Calculated properties

## LiAg7 (Fm-3m)
PBE results
formation energy from the elements: -0.08 eV per atom

## RhCuAl4 (P4/mmm, No. 123), at 5 GPa
PBEsol results
cell volume per atom: 15.8 Å^3/atom

## Si2CGe (P-4m2), +2% biaxial strain in the (001) plane
PET-OMAD-S (machine-learned potential) results
remark: without LO-TO splitting
highest phonon wavenumber at q = 0 (without LO–TO splitting): 603 cm-1

## Ba3Mo2O7 (I4/mmm, No. 139)
PET-OMat-S (machine-learned potential) results
bulk modulus K: 109 GPa